Computed values

trigonal TaB6 [P-3m1, #164] by DFT-r2SCAN → mass density 7.11 g/cm^3, ΔE vs. competing phases 183 meV per atom, crystal binding energy relative to isolated atoms 6.61 eV per atom, density of states at the Fermi energy 0.13 per eV per atom
orthorhombic RuNiW [Ama2, #40] by DFT-r2SCAN → mass density 14.33 g/cm^3, ΔE vs. competing phases 58 meV per atom, crystal binding energy relative to isolated atoms 6.30 eV per atom, density of states at the Fermi energy 0.67 per eV per atom
monoclinic IrMg3O5 [P2_1/m, #11], NSP calculation by DFT-r2SCAN → mass density 6.43 g/cm^3, crystal binding energy relative to isolated atoms 5.18 eV per atom, density of states at the Fermi energy 0.142 per eV per atom
GdIn3O6 [C2] by DFT-r2SCAN → mass density 7.21 g/cm^3, ΔE vs. competing phases 32 meV per atom, crystal binding energy relative to isolated atoms 5.12 eV per atom